freestanding (001)-oriented monoclinic Hf₀.₅Zr₀.₅O₂ (P21/c) thin film with a thickness of 6 cation layers, Hf/Zr alternating planes, 2×1 cell, bare surfaces, 1 Ca_Hf and 1 V_O per 53 Å² cell, dopants in the central layers by PBEsol on r²SCAN+rVV10 geometries (remark: not checked against measurements) => solution energy (taking up rock-salt CaO and giving off monoclinic HfO2) 1.033 eV per Ca